Computed values

r²SCAN gives diffusion of the pair of substitutional Si and a vacancy on Ta sites along the (11-22) twin boundary in WC-type TaN (remark: not checked against measurements) an Em along [1-100] of 3.16 eV and an Em along [11-2-3] of 2.56 eV.
PBEsol gives polar orthorhombic (Pca21) Hf0.5Zr0.5O2 with Al on 12.5% of the cation sites and Mo on 6.25% of the cation sites (cell and ions relaxed to zero stress, single Hf13Zr13Al4Mo2O64 SQS cell) (remark: not checked against measurements; uncertain, as one strain is very soft) a BH of 153 GPa and a shear modulus G (VRH) of 75 GPa.